We ran PBEsol ΔSCF on r²SCAN+rVV10 geometries on a surface Al atom (bonded to 3 O, and to C of the adsorbate; 0.5 Å above the adsorbate-free surface's top heavy atom) beside reacted ZrCp(NMe2)3 (split into C6H18N3Zr (on Al and O) and C5H5 (on Al)) on bare α-Al2O3(0001) (coverage 0.73 per nm²) (remark: its lab check passed, but had no case like this; its calibration, in a metal, may not carry over; other products may be lower) and found that its core-level Al 2p3/2 binding energy (from the vacuum level of the adsorbate-free surface, calibrated to one measured line) is 77.39 eV. When a surface Al atom (bonded to 6 Ru and 4 Al, and to Cl of the adsorbate; level with the adsorbate-free surface's top heavy atom) beside reacted SiH2Cl2 (split into ClSi (on Ru), 2 × H (on Ru) and Cl (on Al and Ru)) on pristine RuAl(110) (coverage 1.00 × 10¹⁴ cm⁻²) is calculated with r²SCAN ΔSCF on r²SCAN+rVV10 geometries (remark: its lab check passed, but had no case like this; its calibration, in a metal, may not carry over; other products may be lower), the core-level Al 2p3/2 binding energy (from the Fermi level, calibrated to one measured line) is 72.64 eV. When a surface Al atom (bonded to 6 Ni and 4 Al, and to C of the adsorbate; 0.1 Å above the adsorbate-free surface's top heavy atom; one of 2 alike) beside intact adsorbed thiophene on bare NiAl(110) (coverage 1.08 per nm²) is calculated with PBEsol ΔSCF on r²SCAN+rVV10 geometries (remark: its lab check passed, but had no case like this; its calibration, in a metal, may not carry over), the core-level Al 2p3/2 binding energy (from the Fermi level, calibrated to one measured line) is 72.52 eV.